formula & symmetry & case & functional & remark & E_surf [J/m2] \\
\hline
Ba8Au2P(1 0 0) surface & C2/m, monoclinic & 19.9 Å film & DFT (r2SCAN) & doubtful: it includes the strain energy of another functional's geometry & 0.22 \\
AgZnPO4 & I-4 & (100) surface, 5.1 Å film & DFT (r2SCAN) & - & 0.63 \\
V2Pt(1 0 1) surface & I4/mmm, tetragonal & 12.9 Å film & HSE12 & doubtful: it includes the strain energy of another functional's geometry & 2.57 \\
Mg3Ga2Al(0 1 0) surface & Ibam, orthorhombic & 14.2 Å film & DFT (LDA) & doubtful: it includes the strain energy of another functional's geometry & 0.83 \\
Sc5Zn4Al(1 1 0) surface & P4/mmm, tetragonal & 9.3 Å film & hybrid DFT (HSE06) & doubtful: it includes the strain energy of another functional's geometry & 1.49 \\
BaMg2Ag4Zn(11-20) surface & R-3m, rhombohedral & 6.9 Å film & hybrid DFT (HSE06) & doubtful: it includes the strain energy of another functional's geometry & 0.64 \\
AgPbAsS3(0 0 1) surface & P21/c, monoclinic & 3.6 Å film & MACE-MPA-0 (machine-learned potential) & - & 0.16 \\
Cs5CuSb2(10-10) surface & R-3m, rhombohedral & 9.2 Å film & r2SCAN+rVV10 & - & 0.37 \\
Sc3CoCu2(1 0 1) surface & P4/mmm, tetragonal & 9.0 Å film & r2SCAN+rVV10 & doubtful: it includes the strain energy of another functional's geometry & 2.04 \\
PuRh3 & Pm-3m & (111) surface, 4.5 Å film & rev-vdW-DF2 & doubtful: it includes the strain energy of another functional's geometry & 2.16 \\
SrCaCr2O8(1 0 0) surface & I-4m2, tetragonal & 3.7 Å film & SG4 & doubtful: it includes the strain energy of another functional's geometry & 0.27 \\
LaFeSi2(11-20) surface & R-3m, rhombohedral & 7.8 Å film & MACE-MPA-0 (machine-learned potential) & - & 1.23 \\